First-principles data

hybrid DFT (HSE06) gives Fe on Ga's site next to Sc on Ga's site in wurtzite GaN in P63mc (charge +1, spin 2, about C1 symmetry, nucleus: Ga with 4 N at 1.92 to 1.98 Å, 3.23 Å from the atom with the most spin) (remark: the isotropic part lacks core polarization) a ⁶⁹Ga isotropic hyperfine coupling of 15.1 MHz and an axial hyperfine coupling constant b of ⁶⁹Ga (with A∥ = a + 2b) of 1.82 MHz.